Simulation summary

| compound | symmetry | case | functional | result |
|---|---|---|---|---|
| VNi2Ge | P21/m, No. 11 | (010)-oriented surface, film thickness 5.7 Å | DFT (r2SCAN) | work function 4.67 eV |
| MnPd4Cu4 | - | thin film exposing the (110) face, approximately 11 Å thick, indexed in the ordered unit cell, with Au on the outermost Cu sites | hybrid DFT (HSE06) | density of states within about 0.2 eV of the Fermi level 0.276 states/eV per atom; spin polarisation near the Fermi level -2.93 %; largest spin moment on one atom 4.314 μB |
| Pb2Sn4S3Se3 | P-3m1, No. 164 | (10-10)-oriented surface, film thickness 7.2 Å | HSE12 | calculated band gap 1.04 eV |
| In2Sn5 | Immm, No. 71 | - | DFT (PBEsol) | volume 26.7 Å³ per atom |